Calculated properties

PW91 gives tetragonal hafnium germanate (space group P-421m, tetragonal) (+2.4% biaxial strain parallel to (001), zero out-of-plane strain) an electron effective mass m* of 0.38 mₑ.